Task: estimate the PBEsol result for rock salt InP.
Answer: lattice constant a 5.458 Å, density 5.957 g/cm³, mean distance to the nearest neighbour 2.729 Å and shortest distance between two atoms 2.729 Å
Experimentally, InP (cubic, F-43m) has a density of 4.81 g/cm³ (300 K).

Q: What does PBE0@PBE give for a (110) slab of zinc blende CdTe (slab thickness = 20.6 Å)?
A: The calculated band gap is 2.5 eV.
When bulk CdTe (F-43m) is measured, the band gap is 1.45 eV (bulk).

Task: estimate the r2SCAN result for a sheet of AlSe [C2/m] (number of layers: 4).
Answer: calculated band gap 1.6 eV

Task: estimate the PBE result for Cd(Bi) in BiNaF4 [R-3m] (1/4 substitution).
Answer: net spin moment of the cell 0.996 μB and largest spin moment on one atom 0.074 μB